compound, space group, system, functional, result
LiCd2InSe4, I-42m, -, DFT-HSE06, theoretical band gap 2.1 eV
Sr2Ni3, P-3m1, -, SevenNet-l3i5 (machine-learned potential), c44 10.17 GPa; Hill-averaged Poisson ratio 0.329
chromium pentafluoride, "C2/m, monoclinic", on the lattice of MoF5, r2SCAN+D3(BJ), theoretical band gap 0.6 eV
AlCdZnRh4Ti, "P4mm, tetragonal", +1% uniaxial strain along [001], DFT-PBEsol, average volume per atom 14 Å³ per atom
HgZnSSe, P2/m, -, DFT-PBEsol, average DOS within approximately ±0.2 eV of the Fermi level 0.289 states/eV per atom; G_VRH 30.64 GPa; VRH Young's modulus 81.77 GPa; Hill-averaged Poisson ratio 0.334; polycrystalline longitudinal sound velocity 3.915 km/s; aggregate shear-wave velocity VS 1.954 km/s
AlIr6Mg5, "Immm, orthorhombic", -, HISS, average DOS within approximately ±0.4 eV of the Fermi level 0.333 states/eV per atom
C4H9PO4S, "Pc, monoclinic", "+3% uniaxial strain along [001], other dimensions held", MACE-MPA-0+D3(BJ) (machine-learned potential), strain energy 0.745 meV atom⁻¹; uniaxial normal stress (compression negative) 0.715 GPa
Cu3K2RbP2, "R-3m, rhombohedral", "+2.25% uniaxial strain along [11-20], other dimensions held", DFT-HSE06, theoretical min. direct gap 2.057 eV; strain energy 1.578 meV atom⁻¹; uniaxial normal stress (compression negative) 0.891 GPa
ordered YIn0.5Ga0.5, "P4/mmm, tetragonal", -, DFT-r2SCAN, average volume per atom 25 Å³ per atom
CaMgHg2Al2, P-3m1, -, HSEsol, average DOS within approximately ±0.2 eV of the Fermi level 0.263 states/eV per atom
NaK2GeOF5, "I4mm, tetragonal", +0.75% biaxial strain in the (110) plane, GW (G₀W₀@r2SCAN), theoretical min. direct gap 7.256 eV
dhcp aluminum, "P6_3/mmc, hexagonal", +0.75% biaxial strain in the (0001) plane, DFT-r2SCAN, average DOS within approximately ±0.2 eV of the Fermi level 0.360 states/eV per atom; average vF 13.59 10⁵ m/s; strain energy 1.215 meV atom⁻¹; direction-averaged in-plane stress σip (positive for tension) 1.568 GPa